At the r2SCAN-D4/SMD//B3LYP-D4 level, the aqueous cleavage of the Ge-H bond of GeH2(GeH3)-H (a cluster model of germanium) by HF with H3O⁺ (3 further explicit waters, etchant at 1 mol/L, its parts already together, direct path with no adduct) (remark: this method missed its lab check) shows a Gibbs free energy of association of the separated reactants into the reactant complex at 25 °C of 30.5 kJ/mol, a Gibbs energy of activation Δ‡G from separated reactants (germanium–fluorine bond formation, germanium–hydrogen bond cleavage and 3 hydrogen transfers, T = 25 °C) of 121.7 kJ/mol and a Gibbs free energy of the product complex relative to the separated reactants at 25 °C of 13.8 kJ/mol.